Simulation summary

| compound | symmetry | method | remark | energy of mixing from ZrZnGa2 and HfZnGa2 in the P4/mmm structure [meV/atom] |
|---|---|---|---|---|
| Ga<sub>4</sub>HfZn<sub>2</sub>Zr | I4/mmm, #139 | optB88-vdW | doubtful: it includes the strain energy of another functional's geometry | 0.568 |